Computed values

Calculations on the band of the O-H stretch of hydrogen-bonded OH bonded to Si (the 3rd highest in wavenumber of 3 such; one mode per cell) at the reacting site after the step O-SiMe3* + Sn(NMe2)4 → O-Sn(NMe2)3* + SiMe3(NMe2) (earlier: SiMe3(NMe2) binds at O-H and loses NMe2 as HNMe2) on α-cristobalite SiO2(101) with 4.9 single silanols per nm² (1.6 nm² cell) with r2SCAN+rVV10 (remark: not checked against measurements; the product may have lower forms) yield an IR band intensity per simulation cell (electric field along the surface normal) of 690 km/mol.